## a shorted capacitor of tetragonal (P4mm) PbZr0.5Ti0.5O3 (001) between VN(001) electrodes, 17 cation planes thick, ending in PbO, ordered alloy, rock-salt VN strained to fit the film, abrupt single-domain model, at the interface that the polarization points toward
r²SCAN+rVV10 results
remark: not checked against measurements
density of atomic contacts across the interface between film-side Pb and electrode-side V: 6.3 per nm²
shortest distance from a film lead atom to an electrode vanadium atom: 2.80 Å
mean interfacial bond length between film Pb and electrode V: 2.80 Å